Simulation summary

InGa3N3Sb [Pm] by HSE -> calculated band gap 0.00 eV
Ag$_4$Pt$_2$GaGe [P$\bar{6}$m2], in the Mg$_4$Pt$_2$GaGe lattice by HSE -> calculated band gap 0.00 eV
L12 TaIr$_3$, under an applied pressure of 2 GPa by HSE12 -> calculated band gap 0.00 eV
Ca3MgCu2 [P4/mmm], -0.5% biaxial strain in the (100) plane by HSE -> calculated band gap 0.00 eV